Formula	System	Functional	Mean length of the bonds involved in the stretch [Å]
α-cristobalite SiO2(101) surface with 4.9 single silanol groups per nm²	band of the C-O stretch of CO bonded to Ru (the lower in wavenumber of 2 such; one mode per cell) at the reacting site before the step O-Ru(C5H5)(CO)2* + H2O → O-Ru(OH)(CO)2* + CpH (earlier: RuCpEt(CO)2 binds at O-H and loses Et as C2H6), cell area 1.6 nm²	rev-vdW-DF2	1.160